Simulation summary

Ta4V2C3S3 [C2/c] | r2SCAN meta-GGA | electrons per atom (filled shells, Ta 5d): 3.9 | band centre from the Fermi level (filled shells, Ta 5d): -4.60 eV | electrons per atom (filled shells, V 3d): 3.9 | band centre from the Fermi level (filled shells, V 3d): -2.76 eV | electrons per atom (filled shells, C 2p): 3.4 | band centre from the Fermi level (filled shells, C 2p): -5.17 eV
C24H12F8I2N6O2 [P-1] | r²SCAN+rVV10 | mean Bader basin volume (C): 9.5 Å³ | mean Bader basin volume (H): 5.3 Å³ | mean Bader basin volume (O): 16.4 Å³ | mean Bader basin volume (N): 13.7 Å³ | mean Bader basin volume (I): 42.1 Å³ | mean Bader basin volume (F): 15.1 Å³